Calculated properties

HSE06 with spin-orbit coupling gives KBeSb (No. 194) an electron density-of-states effective mass on the n side of 1.37 m_e and a calculated smallest vertical gap relative to the band gap E_g of 0.38 eV.